Task: estimate the r2SCAN result for ZrRuPtZn (F-43m).
Answer: ħω_p 2.39 eV, √⟨v_F²⟩ 6.05 ×10⁵ m/s and ρ_0 × λ 54.3 ×10⁻¹⁶ Ω m²

Task: estimate the r2SCAN result for Pd2PtZn (P4/mmm).
Answer: ħω_p 6.25 eV, √⟨v_F²⟩ 6.90 ×10⁵ m/s, ρ_0 × λ 9.41 ×10⁻¹⁶ Ω m², smallest principal plasma frequency 5.04 eV, maximum plasma energy ħω_p 6.77 eV and ρ × λ (best axis) 8.13 ×10⁻¹⁶ Ω m²

Task: estimate the r2SCAN result for BaHf2F11 (Ibam).
Answer: ħω_p 0.42 eV, √⟨v_F²⟩ 0.34 ×10⁵ m/s, ρ_0 × λ 107 ×10⁻¹⁶ Ω m², smallest principal plasma frequency 0.24 eV, maximum plasma energy ħω_p 0.58 eV and ρ × λ (best axis) 65.5 ×10⁻¹⁶ Ω m²

Q: What does r2SCAN give for Ir2ZrGe (Cmcm)?
A: The ħω_p is 3.21 eV, the √⟨v_F²⟩ is 3.19 ×10⁵ m/s, the ρ_0 × λ is 17.2 ×10⁻¹⁶ Ω m², the smallest principal plasma frequency is 2.48 eV, the maximum plasma energy ħω_p is 4.24 eV and the ρ × λ (best axis) is 11.1 ×10⁻¹⁶ Ω m².

Q: What does r2SCAN give for Zr6ZnBi (Pm-3)?
A: The ħω_p is 3.28 eV, the √⟨v_F²⟩ is 3.14 ×10⁵ m/s, the ρ_0 × λ is 15.3 ×10⁻¹⁶ Ω m² and the transport spin polarisation is 25 %.

Task: estimate the r2SCAN result for Ti6Pd5Ge (Cmmm).
Answer: ħω_p 2.88 eV, √⟨v_F²⟩ 2.59 ×10⁵ m/s, ρ_0 × λ 16.4 ×10⁻¹⁶ Ω m², smallest principal plasma frequency 2.66 eV, maximum plasma energy ħω_p 3.13 eV and ρ × λ (best axis) 13.6 ×10⁻¹⁶ Ω m²

Q: What does r2SCAN give for La3Mg4Ni4 (Immm)?
A: The ħω_p is 2.96 eV, the √⟨v_F²⟩ is 3.51 ×10⁵ m/s, the ρ_0 × λ is 21.3 ×10⁻¹⁶ Ω m², the smallest principal plasma frequency is 2.64 eV, the maximum plasma energy ħω_p is 3.48 eV and the ρ × λ (best axis) is 17.2 ×10⁻¹⁶ Ω m².

Q: What does r2SCAN give for Ca3Ag2In4 (C2/m)?
A: The ħω_p is 3.69 eV, the √⟨v_F²⟩ is 6.01 ×10⁵ m/s, the ρ_0 × λ is 23.4 ×10⁻¹⁶ Ω m², the smallest principal plasma frequency is 2.94 eV, the maximum plasma energy ħω_p is 4.17 eV and the ρ × λ (best axis) is 17.6 ×10⁻¹⁶ Ω m².

Q: What does r2SCAN give for Au4BiSb (F-43m)?
A: The ħω_p is 4.68 eV, the √⟨v_F²⟩ is 8.59 ×10⁵ m/s and the ρ_0 × λ is 20.3 ×10⁻¹⁶ Ω m².

Q: What does r2SCAN give for VNiRhGa (I-4m2)?
A: The ħω_p is 3.05 eV, the √⟨v_F²⟩ is 3.54 ×10⁵ m/s, the ρ_0 × λ is 20.6 ×10⁻¹⁶ Ω m², the smallest principal plasma frequency is 2.44 eV, the maximum plasma energy ħω_p is 3.31 eV and the ρ × λ (best axis) is 17.8 ×10⁻¹⁶ Ω m².

Q: What does r2SCAN give for HfNi5Ge (P4/mmm)?
A: The ħω_p is 2.69 eV, the √⟨v_F²⟩ is 4.03 ×10⁵ m/s, the ρ_0 × λ is 33.5 ×10⁻¹⁶ Ω m², the smallest principal plasma frequency is 2.59 eV, the maximum plasma energy ħω_p is 2.74 eV and the ρ × λ (best axis) is 32.8 ×10⁻¹⁶ Ω m².

Task: estimate the r2SCAN result for ScFe5 (F-43m).
Answer: ħω_p 3.63 eV, √⟨v_F²⟩ 3.47 ×10⁵ m/s, ρ_0 × λ 14.4 ×10⁻¹⁶ Ω m² and transport spin polarisation 41 %

Task: estimate the r2SCAN result for Zr3AgO (Cmcm).
Answer: ħω_p 2.70 eV, √⟨v_F²⟩ 3.03 ×10⁵ m/s, ρ_0 × λ 22.4 ×10⁻¹⁶ Ω m², smallest principal plasma frequency 1.83 eV, maximum plasma energy ħω_p 3.84 eV and ρ × λ (best axis) 12.1 ×10⁻¹⁶ Ω m²

Q: What does r2SCAN give for Y4SnGe2 (I-42d)?
A: The ħω_p is 0.74 eV, the √⟨v_F²⟩ is 2.71 ×10⁵ m/s, the ρ_0 × λ is 341 ×10⁻¹⁶ Ω m², the smallest principal plasma frequency is 0.69 eV, the maximum plasma energy ħω_p is 0.83 eV and the ρ × λ (best axis) is 264 ×10⁻¹⁶ Ω m².

Task: estimate the r2SCAN result for AgPtO3 (Fd-3m).
Answer: ħω_p 1.52 eV, √⟨v_F²⟩ 1.38 ×10⁵ m/s, ρ_0 × λ 34.9 ×10⁻¹⁶ Ω m² and transport spin polarisation -100 %

Task: estimate the r2SCAN result for La2Co3RuAs4 (P-4m2).
Answer: ħω_p 2.87 eV, √⟨v_F²⟩ 3.17 ×10⁵ m/s, ρ_0 × λ 20.5 ×10⁻¹⁶ Ω m², smallest principal plasma frequency 1.65 eV, maximum plasma energy ħω_p 3.32 eV and ρ × λ (best axis) 15.6 ×10⁻¹⁶ Ω m²

Task: estimate the r2SCAN result for La2NiGa2 (C2/m).
Answer: ħω_p 2.72 eV, √⟨v_F²⟩ 2.97 ×10⁵ m/s, ρ_0 × λ 21.6 ×10⁻¹⁶ Ω m², smallest principal plasma frequency 1.75 eV, maximum plasma energy ħω_p 3.71 eV and ρ × λ (best axis) 12.9 ×10⁻¹⁶ Ω m²

Q: What does r2SCAN give for La3Rh3Te4 (I-43d)?
A: The ħω_p is 1.15 eV, the √⟨v_F²⟩ is 1.00 ×10⁵ m/s and the ρ_0 × λ is 41.4 ×10⁻¹⁶ Ω m².

Q: What does r2SCAN give for Sc2ZrTiO (P4/mmm)?
A: The ħω_p is 2.08 eV, the √⟨v_F²⟩ is 1.90 ×10⁵ m/s, the ρ_0 × λ is 25.4 ×10⁻¹⁶ Ω m², the smallest principal plasma frequency is 1.84 eV, the maximum plasma energy ħω_p is 2.49 eV and the ρ × λ (best axis) is 20.5 ×10⁻¹⁶ Ω m².

Task: estimate the r2SCAN result for Ca2AgZn (Amm2).
Answer: ħω_p 4.74 eV, √⟨v_F²⟩ 6.03 ×10⁵ m/s, ρ_0 × λ 14.6 ×10⁻¹⁶ Ω m², smallest principal plasma frequency 3.94 eV, maximum plasma energy ħω_p 5.58 eV and ρ × λ (best axis) 11.1 ×10⁻¹⁶ Ω m²

Task: estimate the r2SCAN result for Sc5RuCu4 (P4/mmm).
Answer: ħω_p 4.96 eV, √⟨v_F²⟩ 4.96 ×10⁵ m/s, ρ_0 × λ 10.4 ×10⁻¹⁶ Ω m², smallest principal plasma frequency 4.95 eV, maximum plasma energy ħω_p 4.96 eV and ρ × λ (best axis) 10.1 ×10⁻¹⁶ Ω m²

Q: What does r2SCAN give for Ce5ON4 (Immm)?
A: The ħω_p is 3.13 eV, the √⟨v_F²⟩ is 3.18 ×10⁵ m/s, the ρ_0 × λ is 20.9 ×10⁻¹⁶ Ω m², the smallest principal plasma frequency is 2.91 eV, the maximum plasma energy ħω_p is 3.26 eV and the ρ × λ (best axis) is 19.8 ×10⁻¹⁶ Ω m².

Q: What does r2SCAN give for FeCo2CuN (P4/mmm)?
A: The ħω_p is 3.71 eV, the √⟨v_F²⟩ is 3.05 ×10⁵ m/s, the ρ_0 × λ is 12.5 ×10⁻¹⁶ Ω m², the smallest principal plasma frequency is 3.32 eV, the maximum plasma energy ħω_p is 4.39 eV and the ρ × λ (best axis) is 7.96 ×10⁻¹⁶ Ω m².

Task: estimate the r2SCAN+rVV10 result for Co2SbTe2 (P63/mmc).
Answer: ħω_p 3.95 eV, √⟨v_F²⟩ 4.93 ×10⁵ m/s, ρ_0 × λ 15.9 ×10⁻¹⁶ Ω m², smallest principal plasma frequency 2.35 eV, maximum plasma energy ħω_p 4.55 eV and ρ × λ (best axis) 12.1 ×10⁻¹⁶ Ω m²